Computed values

formula; space group; functional; result
CrIr6Mo; P-6m2, hexagonal; r2SCAN+SOC; "MCA constant -5.42 MJ/m³; E_MAE -3.8 meV per magnetic atom"
CoLaSc2; P4/mmm, tetragonal; r2SCAN+SOC; "MCA constant -0.098 MJ/m³; E_MAE -0.057 meV per magnetic atom"
Sc3Ni8Ag; R3m; r2SCAN+SOC; MCA constant -0.0008 MJ/m³
CrPd6Al; Cmmm; r2SCAN+SOC; "MCA constant 0.099 MJ/m³; E_MAE 0.072 meV per magnetic atom"
Al3FeSc3Si2; P-62m, hexagonal; r2SCAN+SOC; "MCA constant 0.15 MJ/m³; E_MAE 0.14 meV per magnetic atom"
Y2Co3P4; P-4m2; r2SCAN+SOC; "MCA constant 0.023 MJ/m³; E_MAE 0.0064 meV per magnetic atom"
MnNi2Y; R-3m, rhombohedral; r2SCAN+SOC; "MCA constant 0.54 MJ/m³; E_MAE 0.23 meV per magnetic atom"
CrNi6Ti; P-6m2, hexagonal; r2SCAN+SOC; "MCA constant 0.28 MJ/m³; E_MAE 0.16 meV per magnetic atom"
Y2CoNi3P4; P-4m2; r2SCAN+SOC; "MCA constant 0.14 MJ/m³; E_MAE 0.12 meV per magnetic atom"
Cu2Fe2Pd7; C2/m, monoclinic; r2SCAN+SOC; "MCA constant 0.27 MJ/m³; E_MAE 0.13 meV per magnetic atom; μ₀H_a 1.1 T; magnetic hardness parameter 0.94; upper limit of the energy product 78 kJ/m³"
6H-perovskite Ba3CaO9Ru2; -; r2SCAN+SOC; MCA constant 0.19 MJ/m³
As5Fe12; R32, rhombohedral; r2SCAN+SOC; "MCA constant -0.11 MJ/m³; E_MAE -0.012 meV per magnetic atom"
AuMnPdZn; I-4m2, tetragonal; r2SCAN+SOC; "MCA constant 0.20 MJ/m³; E_MAE 0.074 meV per magnetic atom; μ₀H_a 0.59 T; magnetic hardness parameter 0.59"
Co5Ti6Zn; Immm, orthorhombic; r2SCAN+SOC; "MCA constant 0.0076 MJ/m³; E_MAE 0.0016 meV per magnetic atom; μ₀H_a 0.063 T; magnetic hardness parameter 0.32; upper limit of the energy product 12 kJ/m³"
Ag2Cr2AsS6; C2/m; r2SCAN+SOC; "MCA constant 0.018 MJ/m³; E_MAE 0.013 meV per magnetic atom"
Pd2NiAl; Fmmm; r2SCAN+SOC; "MCA constant 0.11 MJ/m³; E_MAE 0.036 meV per magnetic atom"